First-principles data

formula; space group; functional; result
Ni4Pd5; I4/mmm; r2SCAN meta-GGA; "nearest-neighbour Ni–Ni distance 2.45 Å; nearest-neighbour Ni–Pd distance 2.60 Å; nearest-neighbour Pd–Pd distance 2.61 Å"
Co₃NiSi₄ (cobalt nickel silicide); R3; r2SCAN meta-GGA; "nearest-neighbour Co–Si distance 2.29 Å; nearest-neighbour Ni–Si distance 2.33 Å"
V₄Zr₂Ge₃C₃; C2/c; r2SCAN meta-GGA; "nearest-neighbour V–C distance 2.03 Å; nearest-neighbour Zr–C distance 2.28 Å; nearest-neighbour V–Ge distance 2.66 Å"
Ra₂GdNbO₆ (radium gadolinium niobium oxide); Fm-3m; r2SCAN meta-GGA; "nearest-neighbour Nb–O distance 2.01 Å; nearest-neighbour Gd–O distance 2.29 Å; nearest-neighbour Ra–O distance 3.04 Å"
Bi₂SrK₇B₁₅O₃₀; R32; r2SCAN meta-GGA; "nearest-neighbour B–O distance 1.34 Å; nearest-neighbour Bi–O distance 2.35 Å; nearest-neighbour Sr–O distance 2.52 Å; nearest-neighbour K–O distance 2.74 Å"
AgAsSe; Pnma; r²SCAN+rVV10; "nearest-neighbour As–Se distance 2.37 Å; nearest-neighbour Ag–As distance 2.56 Å"
Cs2LiCaBr5; Cmc21; r²SCAN+rVV10; "nearest-neighbour Li–Br distance 2.43 Å; nearest-neighbour Ca–Br distance 2.81 Å; nearest-neighbour Cs–Br distance 3.48 Å"
YSeF; P4/nmm; r2SCAN meta-GGA; "nearest-neighbour Y–F distance 2.46 Å; nearest-neighbour Y–Se distance 2.91 Å"